DFT results

compound & space group & theory & density of states within about 0.2 eV of the Fermi level [states/eV per atom] \\
\hline
trigonal Hf$_2$SeTe$_3$ & P3m1, no. 156 & PBE+D3(BJ) & 0.289 \\
cubic LiCuIn$_2$ intermetallic & F$\bar{4}$3m, no. 216 & LDA & 0.272 \\